Computed values

At the PET-OMAD-S (machine-learned potential) level, TiTaN2 (space group I41/amd) shows a wavenumber of the lowest-lying optical phonon at the Brillouin zone centre (negative if imaginary) of -114.2 cm-1. According to GFN1-xTB (tight binding), GeSi5 (space group Pmma) (at 1.5 gigapascals) has a wavenumber of the lowest-lying optical phonon at the Brillouin zone centre (negative if imaginary) of 70.12 cm-1. At the MACE-MPA-0 (machine-learned potential) level, Na3AlCSe (space group Ima2) shows a wavenumber of the lowest-lying optical phonon at the Brillouin zone centre (negative if imaginary) of -82.81 cm-1. At the DFT (PBE) level, HfSnSi2O8 (space group I-4m2) shows a wavenumber of the lowest-lying optical phonon at the Brillouin zone centre (negative if imaginary) of 141.9 cm-1. According to DFT (PBEsol), BAlN2 (space group P-4m2) has a wavenumber of the lowest-lying optical phonon at the Brillouin zone centre (negative if imaginary) of 423.5 cm-1, an average high-frequency dielectric constant of 4.859, a long-wavelength index of refraction (isotropic average) of 2.204 and an extraordinary minus ordinary refractive index of 0.004. According to DFT-LDA, ordered Li3OCl0.5Br0.5 (space group P4/mmm) has a wavenumber of the lowest-lying optical phonon at the Brillouin zone centre (negative if imaginary) of 114.7 cm-1. According to SevenNet-0 (machine-learned potential), Mn3PtNi2Sb3 (space group P3m1) has a wavenumber of the lowest-lying optical phonon at the Brillouin zone centre (negative if imaginary) of 41.80 cm-1. At the PBEsol+D3(BJ) level, diantimony tritelluride (space group R-3m) shows a wavenumber of the lowest-lying optical phonon at the Brillouin zone centre (negative if imaginary) of 59.12 cm-1.